| compound | system | method | remark | result |
|---|---|---|---|---|
| aqueous cleavage of the Si-Si bond of SiH(OSiH3)2-SiH3 (a cluster model of silicon's native oxide) by HF | 3 further explicit waters, etchant at 1 mol/L, associative path | LC-ωPBE-D3(BJ)/SMD//B3LYP-D4 | this method missed its lab check | Gibbs energy barrier at 25 °C (largest rise from the reactants or any minimum reached first) 100.6 kJ/mol; log10 of the Eyring rate per bond in s⁻¹ (25 °C, 1 mol/L of etchant) -4.8 |
| Al₂O₃ (amorphous) on In₂O₃(001) (bixbyite) | O vacancy with added 2 F (charge 0; 0.8 Å into the amorphous Al2O3 from the interface; nearest its centre are F at 0.9 Å, Al at 1.7 Å and F at 1.8 Å) in a stack | PBEsol on HSE06 geometries | atoms' shifts narrowly missed their lab check; one small model of the interface; includes a wider rearrangement of the stack | initial-state Al 2p binding-energy shift caused by the defect (one atom 1.7 Å from the defect's centre) 0.30 eV; initial-state O 1s binding-energy shift caused by the defect (one atom 2.3 Å from the defect's centre) 0.23 eV; initial-state In 3d binding-energy shift caused by the defect (one atom 2.5 Å from the defect's centre) 0.32 eV; initial-state O 1s binding-energy shift caused by the defect (one atom 2.7 Å from the defect's centre) 0.16 eV; initial-state O 1s binding-energy shift caused by the defect (one atom 2.8 Å from the defect's centre, the lower in value of 2 sorts there) -0.31 eV; initial-state O 1s binding-energy shift caused by the defect (one atom 2.8 Å from the defect's centre, the higher in value of 2 sorts there) 0.00 eV |
| transition state of hydrogen in-diffusion at the (111) surface of aluminum | 2.0 H atoms/nm², between its most stable site on the surface and that up to 2.15 Å deep | rev-vdW-DF2 | - | vibrational frequency of H in the fixed host (lower of two modes across the path) 459 cm⁻¹; vibrational frequency of H in the fixed host (higher of two modes across the path) 739 cm⁻¹ |
| vapor-phase ligand metathesis of MoO₂Cl₂ with AlH₃ giving MoH(O)₂Cl and AlH₂Cl | - | ωB97X-D3(BJ) | - | transition-state entropy at 298 K and 1 bar (relative to the separated reactants, singlet path, step 2 of 2) -150.1 J/(mol K); zero-point contribution to the transition-state enthalpy (relative to the separated reactants, singlet path, step 2 of 2) 10.6 kJ/mol |